Q: What does HSE06 give for the O-O pair (O$_{\mathrm{i}}$–O$_{\mathrm{i}}$) in monoclinic Ga$_{2}$O$_{3}$ (charge +1, spin 1/2, about C1 symmetry, nucleus: Ga with 6 O at 1.92 to 2.08 Å, 2.94 Å from the atom with the most spin) (remark: this charge is never the stable one; the isotropic part lacks core polarization)?
A: The gallium-69 hyperfine parameter along the principal axis of weakest coupling is -18.0 MHz, the ⁶⁹Ga principal hyperfine coupling constant (second largest in magnitude) is -18.2 MHz and the largest-magnitude principal value of the ⁶⁹Ga hyperfine tensor is -18.3 MHz.

Task: estimate the HSE06 result for interstitial Ni (Ni$_{\mathrm{i}}$) in wurtzite GaN (P6$_{3}$mc) (charge +1, spin 1/2, about Cs symmetry, nucleus: Ga with 4 N at 1.94 to 1.95 Å, 3.92 Å from the atom with the most spin, mean of 2 alike) (remark: the isotropic part lacks core polarization).
Answer: gallium-69 hyperfine parameter along the principal axis of weakest coupling 51.2 MHz, ⁶⁹Ga principal hyperfine coupling constant (second largest in magnitude) 51.3 MHz and largest-magnitude principal value of the ⁶⁹Ga hyperfine tensor 63.5 MHz

Q: What does HSE06 give for the Li-F pair (Li$_{\mathrm{Zn}}$–F$_{\mathrm{O}}$) in monoclinic GaInO$_{4}$Zn (P2/m) (Ga and Zn ordered in rows, charge +2, spin 1, on the O site with 3 In and 1 Zn at a mean 2.12 Å, about C1 symmetry, nucleus: Ga with 5 O at 1.87 to 2.11 Å, 1.91 Å from the atom with the most spin) (remark: the isotropic part lacks core polarization)?
A: The gallium-69 hyperfine parameter along the principal axis of weakest coupling is -39.8 MHz, the ⁶⁹Ga principal hyperfine coupling constant (second largest in magnitude) is -40.9 MHz and the largest-magnitude principal value of the ⁶⁹Ga hyperfine tensor is -41.8 MHz.

Task: estimate the HSE06 result for a gallium–arsenic divacancy (V$_{\mathrm{Ga}}$–V$_{\mathrm{As}}$) in ZB AsGa (charge +1, spin 1/2, about Cs symmetry, nucleus: Ga with 4 As at 2.44 to 2.48 Å, 2.45 Å from the atom with the most spin, mean of 2 alike) (remark: sensitive to the k-mesh; the isotropic part lacks core polarization).
Answer: gallium-69 hyperfine parameter along the principal axis of weakest coupling -23.3 MHz, ⁶⁹Ga principal hyperfine coupling constant (second largest in magnitude) -43.3 MHz and largest-magnitude principal value of the ⁶⁹Ga hyperfine tensor -46.7 MHz